Simulation summary

| crystal | space group | case | functional | remark | result |
|---|---|---|---|---|---|
| wurtzite ZnO | - | V_Zn center, q = +1, S = 3/2, approximately C_3v symmetry | PBEsol on HSE06 geometries | - | net unpaired spin on all oxygen atoms combined 2.60 electrons; net unpaired spin on all zinc atoms combined 0.40 electrons |
| baddeleyite (ZrO2) | - | V_Zr center, -3 charge state, S = 1/2, symmetry close to C1 | r2SCAN on HSE06 geometries | this charge is never the stable one | net unpaired spin on all oxygen atoms combined 1.02 electrons; net unpaired spin on all zirconium atoms combined -0.03 electrons |
| quartz (SiO2) | P3_221 | P_O center, 0 charge state, S = 1/2, symmetry close to C1 | HSE06 | - | net unpaired spin on all oxygen atoms combined 0.16 electrons; net unpaired spin on all phosphorus atoms combined 0.79 electrons; net unpaired spin on all silicon atoms combined 0.04 electrons |
| rutile SnO2 | - | V_Sn center, net charge -2, total spin 1, approximate point group Ci | PBEsol on HSE06 geometries | this charge is never the stable one | net unpaired spin on all oxygen atoms combined 2.04 electrons; net unpaired spin on all tin atoms combined -0.04 electrons |